First-principles data

ordered AlP₀.₅As₀.₂₅Sb₀.₂₅ [R3m], (112̄0) face, 8.1 Å thin film | PBEsol+D3(BJ) | EA: 4.2 eV
WMoO6 [P4mm], Ta substituting for W, 1 in 4 | r²SCAN (remark: doubtful: the cell's symmetry or starting geometry may have kept it from a lower structure) | energy of substitution: -0.7 eV
wurtzite MgTe, (112̄0) face, 4.6 Å thin film | GGA-PBEsol | average nearest-neighbor distance: 2.729 Å | geometric slab thickness excluding atomic radii: 2.731 Å | minimum distance between any two atoms: 2.729 Å
HfSn₃S₈, sheet | GGA-PBEsol | calculated E_gap: 0.7 eV